* γ-Mg2SiO4, Ga_{Si} defect, doped with 25% gallium: DFT-PBEsol length of lattice vector a 8.156 angstrom, ⟨d_NN⟩ (dopant site, 4-fold coordination) 1.856 angstrom, relative change in mean atomic volume 2.950 %
* Pt3SSe5 in R3: r²SCAN+rVV10 (remark: doubtful) density of states within about 0.2 eV of the Fermi energy 0.158 states/eV per atom
* Ge2HfSi3N8 in Pm: DFT-PBE (remark: doubtful: it includes the strain energy of another functional's geometry) formation energy per atom -0.7 eV atom⁻¹
* TiGeCSi in P3m1, Va_{C}^{0} defect, 36-atom supercell: DFT-PBEsol density of states within about 0.4 eV of the Fermi energy 0.281 states/eV per atom
* Hf3Ge2SiN8 in C2/m: DFT-PBEsol density ρ 8.637 g/cc, mean NN distance 1.991 angstrom, length of lattice vector a 10.35 angstrom, b-axis lattice constant 6.014 angstrom, c lattice constant 6.115 angstrom, β angle of the conventional unit cell 123.9 deg
* Sr2CaMgF8 in I4/mmm: SevenNet-0 (machine-learned potential) (remark: doubtful: the cell and its end members may not have kept one structure) ΔE_mix vs. P4/mmm SrCaF4 and P4/mmm SrMgF4 3.118 meV per atom
* rhombohedral BiI3, 2D form, 3-layer: MACE-MPA-0+D3(BJ) (machine-learned potential) energy of cleavage 0.2 J m-2
* Y3Sc4N7 in R3m: MACE-MPA-0 (machine-learned potential) VRH shear modulus G 143.8 GPa, Hill Young's modulus E_H 343.0 GPa, single-crystal elastic constant C11 378.8 GPa, single-crystal elastic constant C12 94.94 GPa, single-crystal elastic constant C13 83.75 GPa, single-crystal elastic constant C33 388.4 GPa
* GeSc2Se2Te2 in Imm2, (0 1 0) slab, 8.6 Å thick layer: DFT-PBEsol electron affinity χ 4.2 eV
* AlBN2 in R3m, C_{N} defect (site 4 of 4), substituted fraction x = 1/16: DFT-PBE theoretical E_LUMO − E_HOMO 0.000 eV
* Ga4Sb3P in P-43m: PET-MAD-S 1.6 (machine-learned potential) shear sound speed (polycrystalline) 2.469 km s⁻¹, θ_D from the mean sound velocity 273.7 K
* wurtzite AlP in P63mc: DFT-PBEsol theoretical band gap 1.8 eV [lab value: AlP (F-43m): band gap 2.45 eV (300 K, indirect)]
* half-Heusler ScPdSb, Ti_{Sc} defect, substituted fraction x = 1/8: r²SCAN+D3(BJ)-ATM (remark: doubtful) total spin magnetic moment of the cell 0.333 μB, largest single-site spin moment (m_max) 0.320 μB
* InGaAl2Sb4 in Cm: DFT-PBEsol length of lattice vector a 14.61 angstrom, b-axis lattice constant 4.414 angstrom, c lattice constant 7.648 angstrom, density ρ 4.961 g/cc, mean NN distance 2.672 angstrom, β angle of the conventional unit cell 100.0 deg
* AgSe in F-43m, (1 1 0) slab, 4.2 Å thick layer: DFT-PBE density of states within about 0.2 eV of the Fermi energy 1.145 states/eV per atom
* InAl3 in Pmmm: DFT-PBEsol (remark: doubtful: it includes the strain energy of another functional's geometry) formation energy per atom 0.1 eV atom⁻¹
* W4Se5Te3 in P3m1, Bi_{Se} defect (site 3 of 5), substituted fraction x = 1/15: DFT-HSE06 (remark: doubtful) total spin magnetic moment of the cell 0.500 μB, largest single-site spin moment (m_max) 0.144 μB
* Ge3Sn in P-3m1, (10-10) surface, 10.8 Å film, hydrogen-capped: DFT-PBEsol ionization energy 4.3 eV
* Cu2MnSn in Cmcm, (001) surface, 6.5 Å film: DFT-PBEsol mean NN distance 2.627 angstrom, z_max − z_min of the slab's atomic positions 4.710 angstrom, shortest interatomic distance 2.565 angstrom
* AlIn3As4 in P-43m: HSE03 (remark: doubtful: it includes the strain energy of another functional's geometry) ΔE_mix vs. F-43m InAs and F-43m AlAs 9.361 meV per atom
* TiOBr in Pmmn: r²SCAN+D3(BJ) formation energy per atom -2.5 eV atom⁻¹
* Hf3TiN4 in Pm-3m, O substituting for N (next to 4 Hf and 2 Ti), 1 in 16: LAK density of states within about 0.4 eV of the Fermi energy 0.354 states/eV per atom
* Ge7Si3 in Cm, P_{Si} defect (next to 3 Ge and 1 Si), substituted fraction x = 1/9: DFT-PBEsol theoretical largest eigenvalue gap in the neighborhood of the Fermi level 0.314 eV, theoretical E_LUMO − E_HOMO 0.000 eV
* Ge3Si in Cm, Va_{Ge}^{0} defect (site 6 of 9), 36-atom supercell: HSEsol (remark: doubtful) total spin magnetic moment of the cell 0.000 μB
* HfZrNb2O8 in I-42m: RPBE formation energy per atom -2.8 eV atom⁻¹
* In, (0001) film, about 14 Å thick: DFT-r2SCAN theoretical band gap 0.0 eV
* HfZrNbS6 in Cm, 2D form, 1 layer thick: DFT-PBE electron work function 5.4 eV
* Sc3AlN4 in C2/m, Sc_{Al}^{0} defect, 32-atom cell, μ_i = μ_i(pure element): AM05 (remark: doubtful: it includes the strain energy of another functional's geometry) defect formation enthalpy ΔH_f -1.7 eV
* Ta2WMoSi8 in Cmm2: DFT-r2SCAN length of lattice vector a 4.594 angstrom, b-axis lattice constant 7.962 angstrom, c lattice constant 9.159 angstrom
* Cu2CdTiS4 in I-42m, (1 0 0) slab, 10.9 Å thick layer: DFT-r2SCAN electron affinity χ 5.6 eV
* B2 ScAl in Pm-3m: DFT-PBE density of states within about 0.4 eV of the Fermi energy 0.517 states/eV per atom
* rock salt ScP in Fm-3m, (0 0 1) slab, 8.0 Å thick layer: DFT-PBE density of states within about 0.2 eV of the Fermi energy 0.111 states/eV per atom